Compound, Symmetry, Theory, Result
tetragonal Cr₂PtGe, P4/mmm, PBE, density 10.72 g/cm^3; decomposition energy (negative if stable) 91 meV per atom; cohesion energy 4.54 eV/atom; D(EF) 0.44 per eV per atom
orthorhombic Co₅Pt₁₁Sn₂, Cmmm, PBE, density 16.48 g/cm^3; decomposition energy (negative if stable) 61 meV per atom; cohesion energy 5.28 eV/atom; D(EF) 0.95 per eV per atom
ScVCrB6, Pmma, PBE, density 4.58 g/cm^3; decomposition energy (negative if stable) 13 meV per atom; cohesion energy 6.39 eV/atom; D(EF) 0.32 per eV per atom
cubic CsK₂YCl₆, Fm-3m, r²SCAN+rVV10, density 2.18 g/cm^3; decomposition energy (negative if stable) 203 meV per atom; cohesion energy 3.82 eV/atom
scheelite-type CsTcO4, I41/a, r2SCAN, density 3.84 g/cm^3; cohesion energy 4.91 eV/atom
BaInO2F, P-6m2, r2SCAN, density 5.37 g/cm^3; decomposition energy (negative if stable) 326 meV per atom; cohesion energy 4.65 eV/atom
orthorhombic Pb₂FeF₆, Cmce, r²SCAN+U, density 7.73 g/cm^3; decomposition energy (negative if stable) 13 meV per atom
monoclinic Sc₂ZrAs₂Se₂, P2/c, r²SCAN+rVV10, density 5.10 g/cm^3; decomposition energy (negative if stable) 56 meV per atom; cohesion energy 5.30 eV/atom; D(EF) 0.12 per eV per atom
cubic Cs₂SrHgBr₆, Fm-3m, r²SCAN+rVV10, density 4.57 g/cm^3; decomposition energy (negative if stable) 44 meV per atom; cohesion energy 3.01 eV/atom
Cs2Pt, Fm-3m, PBE, density 5.48 g/cm^3; decomposition energy (negative if stable) -44 meV per atom; cohesion energy 2.37 eV/atom
orthorhombic Ti₃AuN, Cmcm, PBEsol, density 8.53 g/cm^3; D(EF) 0.74 per eV per atom
monoclinic TlCdVO₄, Cc, PBEsol, density 5.72 g/cm^3
tetragonal ScNbO, P4/nmm, r2SCAN, density 6.14 g/cm^3; decomposition energy (negative if stable) 129 meV per atom; cohesion energy 6.43 eV/atom; D(EF) 0.44 per eV per atom
L12 Cu3Al, Pm-3m, r2SCAN, density 7.48 g/cm^3; decomposition energy (negative if stable) 11 meV per atom; cohesion energy 4.01 eV/atom; D(EF) 0.28 per eV per atom
hexagonal Hf₂Mn₃Al, P6₃/mmc, r2SCAN, density 9.35 g/cm^3; decomposition energy (negative if stable) 2 meV per atom; cohesion energy 4.62 eV/atom; D(EF) 0.65 per eV per atom
orthorhombic LaAuTe, Pnma, PBE, density 8.71 g/cm^3; decomposition energy (negative if stable) 37 meV per atom; cohesion energy 4.39 eV/atom